DD-r²SCAN gives an Os-for-Si substitution in 4H-SiC [P63mc] (lowest-energy configuration for each charge state) (remark: not checked against measurements) a charge-state -1 relaxation volume, Fermi level pinned to the valence band edge of 7.0 Å3, a relaxation volume for q = -1, EF at the CBM of 6.5 Å3, a sensitivity of the defect formation energy to biaxial tensile strain in the (001) plane, charge state -1, electron chemical potential at the VBM of -113 meV/% and a rate of change of formation energy with axial tensile strain, stress applied along [100] only, charge -1, electron chemical potential at the valence band maximum of -45 meV/%.